1. ScAgOSe [P4/nmm]: DFT-r2SCAN hole effective mass (harmonic mean over directions) 0.588 mₑ
2. MgCd₂S₃ [P3̄m1], +3% isotropic strain within the (0001) plane: DFT-HSE06 calculated bandgap energy 1.81 eV
3. Sr₃ZnO₄ [Cmmm]: DFT-r2SCAN me* 0.33 mₑ
4. CsLuSe₂ [P6₃/mmc], fixed CsLuS₂ cell: DFT-HSE06 calculated min. direct gap 3.348 eV